## HfPtSi in F-43m
DFT-r2SCAN results
longitudinal acoustic velocity (polycrystalline average): 4.805 km/s
polycrystalline transverse sound velocity: 2.495 km/s
Debye characteristic temperature from elastic data: 314.0 K